Crystal & Space group & System & Theory & Remark & Result & experiment \\
\hline
rock-salt CdS & No. 225 & point defect $\mathrm{Cl_{S}}$, under the most favorable growth conditions for the defect & r2SCAN with HSE06 band edges & Its formation energy is below zero at every Fermi level, so either the crystal takes up this defect in bulk, or a competing phase that would limit it isn't listed & E$_{f}$(q = +1, E$_{F}$ = E$_{VBM}$) -1.35 eV; E$_{f}$(q = 0, E$_{F}$ = E$_{VBM}$) -0.12 eV & - \\
zinc-blende GaN & F-43m & S on N's site & HSE06 & - & transition level ε(+1/0) measured from the VBM 2.98 eV; donor ionization energy (+1/0) 0.03 eV & GaN (P63mc): defect level below the conduction band 48 meV (for S, donor, ion-implanted) \\
YSc$_{3}$O$_{6}$ & No. 11 & (10-1) slab, terminated by 2 O over Y, from the bulk band edges & HSE06 & - & ionisation energy 5.91 eV & - \\
CaMnIrGe$_{2}$ & No. 119 & (101) slab, terminated by a half-occupied layer of Ca over Mn & r2SCAN & - & WF 2.52 eV & - \\
Co4Ga3Al & P4/mmm & (100) surface, ending in half a plane of Co over Ga3Al & r2SCAN & - & WF 4.38 eV & - \\
ordered Cd$_{0.75}$Zn$_{0.25}$O & No. 31 & point defect $\mathrm{V_{O}}$, Wyckoff site 4b, x = 0.23, y = 0.68, z = 0.6, growth conditions minimizing the defect formation energy & r2SCAN with HSE06 band edges & further charges may be stable & E$_{f}$(q = +2, E$_{F}$ = E$_{VBM}$) -1.99 eV; E$_{f}$(q = 0, E$_{F}$ = E$_{VBM}$) 0.28 eV & - \\
RbBSe$_{3}$ & No. 14 & point defect $\mathrm{I_{Se}}$, 4e site, x = 0.04, y = 0.69, z = 0.86, in the growth limit that most favours the defect & r2SCAN+rVV10 with HSE06 band edges & - & defect formation energy at mid-gap 1.78 eV & - \\
NaFeF$_{3}$ & No. 63 & (130) slab, terminated by NaF over 2 F & r2SCAN+U & - & γ$_{surf}$ 0.49 J/m2 & - \\
Ta$_{3}$S$_{2}$ & No. 39 & (010) slab, terminated by S over Ta & r2SCAN & - & direction-averaged surface stress (tensile positive) 1.6 N/m & - \\
Al(OH)$_{2}$Br·2H$_{2}$O & No. 15 & (100) slab, terminated by a half-occupied layer of H over a half-occupied layer of H and O & r2SCAN+rVV10 & - & energy of occupied surface states above the valence band maximum 0.38 eV; direction-averaged surface stress (tensile positive) 0.0 N/m & - \\
HfO$_{2}$ & No. 29 & $\mathrm{Al_{Hf}}$–$\mathrm{H_{i}}$ pair & r2SCAN & - & metastable acceptor ionization energy (0/-1) 4.84 eV; metastable transition level ε(-1/-2) measured from the VBM 2.44 eV & - \\
CuBS1.5Se0.5 & I-42d & random substitutional alloy & HSE06 & - & calculated E$_{g}$ (with SOC) 2.53 eV; calculated band gap bowing parameter 0.68 eV & - \\
CaPd$_{3}$O$_{4}$ & No. 223 & (100) slab, terminated by a half-occupied layer of CaPd$_{2}$ over PdO$_{4}$ & r2SCAN & - & perpendicular relaxation of the outermost calcium atoms away from the slab's central plane -0.22 Å; perpendicular relaxation of the outermost palladium atoms away from the slab's central plane -0.74 Å & - \\
Fe$_{5}$Ga$_{2}$B$_{2}$ & No. 64 & (110) slab, terminated by Fe over Fe and B and, on the other side, terminated by Fe over B & r2SCAN & - & average surface formation energy 1.96 J/m2; average isotropic surface stress (positive = tensile) 3.3 N/m & - \\
Ba$_{5}$Ta$_{4}$O$_{15}$ & No. 164 & oxygen vacancy ($\mathrm{V_{O}}$) diffusion, ion charge: -2, path: the easiest & HSE06 on a learned potential's paths & - & migration barrier E$_{m}$ 1.36 eV & - \\
gadolinium aluminum garnet (Gd$_{3}$Al$_{5}$O$_{12}$) & - & - & r2SCAN & - & energy above hull (E$_{hull}$) 0.0 meV/atom; energy of cohesion 6.72 eV per atom; mass density 5.98 g/cm3 & density 5.97 g/cm³ (garnet, theoretical (X-ray) density) \\
rock-salt PbSe & No. 225 & point defect $\mathrm{F_{Se}}$ & r2SCAN+rVV10 with HSE06 band edges & further charges may be stable & transition level ε(+1/0) measured from the VBM 0.72 eV; donor ionization energy (+1/0) 0.00 eV & - \\
hexagonal GeO$_{2}$ & - & $\mathrm{N_{O}}$–$\mathrm{N_{O}}$ pair & HSE06 & - & association energy for Fermi energy at mid-gap (> 0 is attractive) 1.60 eV; association energy for Fermi energy at the conduction band edge (> 0 is attractive) -0.51 eV; association energy for neutral defects (> 0 is attractive) 1.20 eV & - \\
β-Ga$_{2}$O$_{3}$ & No. 12 & $\mathrm{Si_{Ga}}$–$\mathrm{V_{O}}$ pair & PBE0 & Si_Ga–v_O(+3) has rearranged away from the named sites & association energy for ($\mathrm{Si_{Ga}}$-$\mathrm{V_{O}}$)$^{+3}$ from $\mathrm{Si_{Ga}}^{+1}$ + $\mathrm{V_{O}}^{+2}$ (> 0 is attractive) -0.53 eV & - \\
Y$_{2}$ZnS$_{4}$ & No. 62 & - & r2SCAN & - & calculated direct gap E$_{g}$^dir 2.77 eV & - \\
Mg$_{4}$Nb$_{2}$O$_{9}$ & No. 165 & point defect $\mathrm{O_{i}}$ & r2SCAN with HSE06 band edges & - & emission linewidth at 300 K for electron capture by the -1 charge state 0.73 eV & - \\
Ni$_{x}$Cr$_{1-x}$O (x = 0.875) & No. 225 & random solid solution & r2SCAN+U & - & heat of mixing 29.3 meV/atom; enthalpic interaction parameter 0.536 eV per shared site; mass density 6.58 g/cm3; excess volume relative to Vegard's law -1.9 % & - \\
hexagonal La2O3 & P-3m1 & La vacancy & HSE06 & further charges may be stable & transition level ε(-1/-3) measured from the VBM 1.46 eV; transition level ε(-1/-3) measured down from the CBM 3.82 eV & - \\
YCuOSe & P4/nmm & Se vacancy & DD-RSH-CAM & - & transition level ε(+2/+1) measured from the VBM 0.89 eV; transition level ε(+2/+1) measured down from the CBM 2.12 eV; transition level ε(+1/0) measured from the VBM 0.92 eV; donor ionization energy (+1/0) 2.09 eV; acceptor ionization energy (0/-1) 2.57 eV; transition level ε(0/-1) measured down from the CBM 0.44 eV & - \\